DFT results

A Si atom (bonded to 1 O at 1.71 Å and 3 Si at 2.33 to 2.41 Å; 4.4 Å from the defect's centre; 2.7 Å into the Si from the interface) at a regular Si-Si bond with added H (charge +1; 1.9 Å into the Si from the interface) in a stack of atomistic model 2 of SiO₂ on the (001) surface of silicon was studied in PBEsol ΔSCF on HSE06 geometries (remark: atoms' shifts narrowly missed their lab check; one small model of the interface; the frozen core made Si's shifts 12% too large in test molecules), where its core-level Si 2p binding-energy shift (relative to the mean line inside the Si without the defect) equals 1.24 eV, its initial-state part of the Si 2p shift (relative to the mean line inside the Si without the defect) equals 1.02 eV and its final-state (screening) part of the Si 2p shift (relative to the mean line inside the Si without the defect) equals 0.22 eV.